DFT results

Compound, Symmetry, Case, Method, Remark, Classical (010) in-plane migration barrier (no ZPE) [eV], Diffusion barrier in the (010) plane with r2SCAN zero-point correction [eV]
TiSi2, "Cmcm, #63", "migration of the boron interstitial, the diffusing boron pushes a host silicon atom off its site and takes its place along the way", PBEsol on rescaled r²SCAN geometries, "not checked against measurements; one hop wasn't confirmed by a DFT saddle, so a barrier may be higher; reaching this path from the most stable site may cost more", 1.47, 1.43